DFT results

Compound & Case & Functional & In IAO atomic charge [e] & Intrinsic atomic orbital charge on the L-alaninate ligand [e] & ⟨q$_{IAO}$⟩ of the H₂O ligands [e] & OH ligand charge (IAO) [e] & IAO charge on the most positive H [e] \\
\hline
aqueous species In(C$_3$H$_7$NO$_2$)(OH)(H$_2$O)$_4$²⁺ & octahedral, singlet, ligand bound by 1 carboxyl O, protonated at amine N; ligand, in any protonation state: L-alaninate & ωB97M-V/SMD//B3LYP-D4 with no outer waters & 1.64 & 0.37 & 0.15 & -0.61 & 0.440 \\